| crystal | space group | functional | net magnetization [μ_B/atom] |
|---|---|---|---|
| Ni21B6Sb2 | Fm-3m, no. 225 | DFT-r2SCAN | 0.1 |